First-principles data

Compound, Case, Theory, Remark, Fermi contact term for ⁶⁹Ga [MHz], ⁶⁹Ga anisotropic hyperfine parameter b (A∥ = a + 2b) [MHz]
monoclinic Ga2O3, "Tc incorporated on the Ga sublattice, charge +1, spin 3/2, on the Ga site with 6 O at a mean 2.00 Å, about Cs symmetry, nucleus: Ga with 4 O at 1.82 to 1.86 Å, 3.38 Å from the atom with the most spin, mean of 2 alike, the lower in isotropic coupling's size of 2 such", PBEsol on HSE06 geometries, the isotropic part lacks core polarization, 14.9, 1.20
GaN, "Re incorporated on the Ga sublattice, charge +1, spin 1/2, about Cs symmetry, nucleus: Ga with 4 N at 1.92 to 2.00 Å, 3.1 Å from the atom with the most spin, mean of 4 alike", DFT-HSE06, the isotropic part lacks core polarization, 81.8, 5.32